Formula & Symmetry & System & Functional & Result \\
\hline
Eu$_{2}$ScNbO$_{7}$ & Imma, #74 & - & r2SCAN meta-GGA & hole eff. mass (b direction) 1.4 m₀; hole effective mass along [100] 2.8 m₀; m$_{h}$* along c 2.8 m₀ \\
Nb$_{12}$AuSn$_{3}$ & Pmmm, #47 & 119Sn Mössbauer effect & r2SCAN meta-GGA & average isomer shift relative to CaSnO$_{3}$ or SnO$_{2}$ 1.41 mm/s \\
CaYRh2 & P4/mmm & - & r2SCAN meta-GGA & elastic stiffness C11 147 GPa; elastic stiffness C12 67.0 GPa; elastic stiffness C13 61.0 GPa; elastic stiffness C33 134 GPa; elastic stiffness C44 34.4 GPa; elastic stiffness C66 35.4 GPa \\
In$_{2}$Zr$_{3}$Te$_{6}$ & C2/m, #12 & - & r2SCAN+rVV10 & interband part of Im ε(ω) at a photon energy of 3 eV 10; interband part of Im ε(ω) at a photon energy of 5 eV 11 \\
Hf2CuAs3 & P-4m2 & - & r2SCAN meta-GGA & reflectance at a wavelength of 450 nm 39 %; reflectance at a wavelength of 550 nm 47 %; reflectance at a wavelength of 633 nm 50 %; reflectance at a wavelength of 650 nm 52 % \\
Ca$_{3}$AuSn$_{3}$Ge$_{2}$ & P$\bar{6}$2m, #189 & - & r2SCAN meta-GGA & electronic DOS at the Fermi energy 0.37 per eV per atom \\
C$_{8}$H$_{11}$Cl$_{2}$CuN$_{2}$ & P$\bar{1}$, #2 & - & r2SCAN+rVV10 & K/μ 2.15; longitudinal sound velocity 3.94 km s⁻¹; transverse wave speed c$_{T}$ 2.11 km s⁻¹; average sound velocity 2.36 km s⁻¹; Debye temperature T$_{D}$ 326 K; glass limit of κ$_{lat}$ 0.98 W/m·K \\
Sc$_{2}$HfRh$_{9}$ & P4/mmm, #123 & - & r2SCAN meta-GGA & shortest Rh–Rh distance 2.75 Å; NN Hf–Rh separation 2.76 Å; NN Sc–Rh separation 2.76 Å \\
LaUTiO$_{6}$ & P$\bar{3}$1c, #163 & - & r2SCAN+U shifted to the HSE06 gap & long-wavelength refractive index 2.08; electronic part of the relative permittivity (ε$_{el}$) 4.33; index of refraction n for 589 nm light 2.14; Δn(λ → ∞) 0.150; birefringence at a wavelength of 589 nm 0.167; Abbe number (ν$_{d}$) 27 \\
La2Pd2Sn & Immm & - & r2SCAN meta-GGA & cell volume per atom 24.4 Å^3/atom \\
Ca$_{13}$Sc$_{6}$F$_{43}$ & R3, #146 & - & r2SCAN shifted to the HSE06 gap & refractive index for 589 nm light polarised normal to the c axis 1.50; refractive index at 589 nm for light polarized along c 1.47 \\
Rb$_{2}$Li$_{2}$ZrTe$_{4}$ & C222, #21 & - & r2SCAN+rVV10 shifted to the HSE06 gap & refractive index at 589 nm for light polarized along a 2.54; index of refraction for b-polarized light (589 nm) 2.54; refractive index at 589 nm for light polarized along c 2.49 \\